Simulation summary

Task: estimate the DFT-PBEsol result for the (11-20) surface of SnSi3CGe3 (R3m) (7.6 Å film).
Answer: surface energy 1.19 J/m²